DFT results

- Ga₃AsTe₃ (Cm, No. 8): r2SCAN+rVV10 formation energy per atom -0.38 eV/atom
- K-Pt compound KPt₅ (P6/mmm, No. 191): DFT-r2SCAN formation energy per atom -0.13 eV/atom
- Ir2HfSn (P63/mmc): DFT-r2SCAN formation energy per atom -0.65 eV/atom
- SrCuGe₂ (strontium copper germanide) (Cmcm, No. 63): DFT-r2SCAN formation energy per atom -0.46 eV/atom
- MgNi₄Si₆ (magnesium nickel silicide) (I4̄2m, No. 121): DFT-r2SCAN formation energy per atom -0.24 eV/atom
- Mn-Ir compound Mn₃Ir₅ (Cmmm, No. 65): DFT-r2SCAN formation energy per atom -0.33 eV/atom
- CoNiCu (P3m1): DFT-r2SCAN formation energy per atom 0.07 eV/atom
- Fe-Pd-Pt-Ag compound FePdPtAg (P4mm, No. 99): DFT-r2SCAN formation energy per atom -0.18 eV/atom